compound & symmetry & system & functional & remark & result \\
\hline
Ru3Ga4 intermetallic & C2/m & (001) face, 4.8 Å thick film & r2SCAN & - & workfunction 4.24 eV \\
ordered Ge0.25Si0.75 & P-4m2 & P-for-Si substitution (P_Si) (next to 4 Si), 1 of 24 replaced & GFN1-xTB (tight binding) & - & calculated widest band gap in the vicinity of the Fermi level 0.265 eV; calculated energy of the lowest unoccupied state relative to the highest occupied state 0.000 eV \\
HfZrCN & P4/mmm & (110) surface, 4.6 Å film & PBE & - & D(E) averaged from about 0.2 eV below to about 0.2 eV above EF 0.324 states/eV per atom \\
SrHfO3 & Pnma & (001) surface, 11.5 Å film & PBE & - & electron affinity (EA) 1.91 eV \\
orthorhombic PtSi & Pnma & Sb substituting for Si, 6.25% Sb & PBEsol & - & cell parameter a 5.668 angstrom; b-axis length 3.624 angstrom; lattice parameter c 5.936 angstrom; mean dopant-site bond length (CN = 8) 2.754 angstrom; change in average atomic volume 2.369 % \\
In3AsSb2 & I-4m2 & neutral In vacancy (next to 4 Sb), 30-atom cell, from the pure elements & PBEsol & doubtful & formation enthalpy 2.27 eV \\
TiO2 (titanium oxide) & C2221 & neutral Ti vacancy defect (Vac_Ti), supercell size: 36 atoms & HSEsol & - & calculated energy of the lowest unoccupied state relative to the highest occupied state 0.973 eV; total spin moment ms of the cell 2 μB; largest atomic spin magnetic moment 0.699 μB \\
ordered Cd0.5Hg0.5Se0.25Te0.75 & P3m1 & - & Stillinger-Weber (force field) & without LO-TO splitting & highest Γ-point phonon frequency 204 cm-1 \\